DFT results

According to HSE06 with spin-orbit coupling, Ca₈YBiS₄F₁₄ (space group P4mm) has a relative weight of the Rashba component in the HSE06 conduction-band-edge spin texture of 8 %, a proportion of conduction band edge spin polarization along one axis, HSE06 hybrid functional of 77 %, an overall uniaxial spin fraction at the conduction band minimum in HSE06 of 50 %, a valence-band-edge valley splitting calculated with HSE06 of 0.000 meV and a HSE06+SOC band gap indirectness (E_dir − E_g) of 0.00 eV.